DFT-PBEsol gives Mn2Fe5Ga (I4/mmm) an energy of formation of 0.0 eV per atom.

DFT-PBEsol predicts that Fe2Co3Ga (P-3m1) (+2% biaxial strain in the (0001) plane) has a density of states within about 0.4 eV of the Fermi level of 0.625 states/eV per atom, a spin polarisation near the Fermi level of -38.68 %, a largest spin moment on one atom of 2.791 μB and a mean in-plane stress, positive in tension of 8.422 GPa.

MACE-MPA-0 (machine-learned potential) predicts that LuCuO2 (R-3m) (remark: without LO-TO splitting) has a top optical phonon of 624 cm⁻¹.

optB88-vdW gives rhombohedral IrCoGe2Si2 (R-3m, #166) a calculated band gap of 0.0 eV.